| Compound | Space group | Method | CIELAB lightness L* | Colour parameter a* | CIELAB yellow-blue coordinate b* | CIELAB chroma C* |
|---|---|---|---|---|---|---|
| Ti5IrZn4 | P4/mmm | r2SCAN meta-GGA | 78 | 2 | 4 | 5 |
| tetragonal In5MgNi | P4/mmm | r2SCAN meta-GGA | 90 | 0.00 | 1 | 1 |
| orthorhombic B6La3Ru8 | Fmmm | r2SCAN meta-GGA | 72 | 2 | -2 | 3 |
| Ru2PdGa3 | Cmmm | r2SCAN meta-GGA | 76 | 1 | 2 | 2 |